Computed values

| Formula | Space group | System | Theory | Remark | Substitution energy [eV] |
|---|---|---|---|---|---|
| MnRh2Ga | P4/mmm, No. 123 | In(Ga), 1-in-8 replacement | r²SCAN+rVV10 | doubtful: it includes the strain energy of another functional's geometry | 0.74 |
| Cs4FeO3 | P-1, No. 2 | Au(Fe), 1-in-4 replacement | HSE06 | - | 2.81 |
| ZnAl | P4/mmm | Cd substituting for Zn, 1 in 16 | PET-OMat-S (machine-learned potential) | - | 0.47 |
| MgHgZn2Se4 | Cm | Ag substituting for Hg, 1 in 4 | r²SCAN+rVV10+SOC | doubtful: it includes the strain energy of another functional's geometry | 0.93 |
| Rb3KAu2Sb2 | Pm, No. 6 | Cs(Rb) (site 1 of 3), 1-in-12 replacement | PBEsol | - | -0.05 |
| SrMgPdAg | R3m, No. 160 | Ni(Pd), 1-in-8 replacement | PBEsol | - | 1.31 |
| MgZn4 | C2/m, No. 12 | Al(Zn) (site 1 of 2), 1-in-24 replacement | MACE-MPA-0 (machine-learned potential) | - | 0.10 |
| cubic strontium titanium oxide | - | Pd(Ti), 1-in-8 replacement | PBEsol | - | 8.81 |
| Sr2PtZn | Amm2, No. 38 | Ga(Zn), 1-in-6 replacement | r²SCAN | - | -0.37 |
| Nb4IrPd3Si4 | Pm, No. 6 | Ta(Nb) (site 3 of 4), 1-in-8 replacement | PBEsol | - | 0.21 |
| CuAl2-type Ta2Ni | - | Ga(Ni), 1-in-8 replacement | PBEsol | - | 0.16 |
| Si6CGe5 | C222, No. 21 | Al(Si) (next to 1 C), 1-in-12 replacement | PBEsol+D3 | doubtful: it includes the strain energy of another functional's geometry | 0.01 |
| WTi2Si2C5 | R3m, No. 160 | Ge(C) (site 3 of 5), 1-in-20 replacement | rMS-RPBEl | doubtful: it includes the strain energy of another functional's geometry | 3.25 |
| lithium niobite | P6_3/mmc, No. 194 | Mg(Nb), 1-in-8 replacement | r²SCAN | - | 1.92 |
| Pd2P | Fm-3m, No. 225 | Zn(Pd), 1-in-16 replacement | r²SCAN | doubtful | 0.48 |
| MgCdHg2Se4 | I-42m | Zn substituting for Cd, 1 in 4 | PBEsol | - | -0.13 |
| Cd4HgSe2Te3 | Cm, No. 8 | As(Te) (site 2 of 3), 1-in-9 replacement | PBEsol | - | 0.95 |
| Hf2TaIr | P4/mmm, No. 123 | Ni(Ir), 1-in-8 replacement | HSE06 | - | 1.32 |
| Cu2CdSnSTe3 | Cm | As substituting for Te (site 2 of 2), 1 in 12 | LDA | doubtful: it includes the strain energy of another functional's geometry | 0.61 |
| fluorite-type AuIn2 | - | Sr(In), 1-in-16 replacement | SOGGA | - | -0.29 |
| powellite (calcium molybdenum oxide) | - | Ga(Ca), 1-in-4 replacement | r²SCAN | doubtful: it includes the strain energy of another functional's geometry | 6.27 |
| MnCo4Ge6 | I-42m, No. 121 | Sn(Ge) (4-fold site), 1-in-18 replacement | LDA | doubtful: it includes the strain energy of another functional's geometry | 0.81 |
| Cu2HgSnSSe3 | Cm | Ge substituting for Sn, 1 in 4 | HSE06 | - | 0.24 |
| TiAl2 | I4_1/amd, No. 141 | W(Al) (next to 8 Al and 4 Ti), 1-in-16 replacement | r²SCAN | - | 1.03 |